First-principles data

ordered Sc3In0.5Ga0.5 (P4/mmm)
functional: r2SCAN
average volume per atom: 22.1 Å³ per atom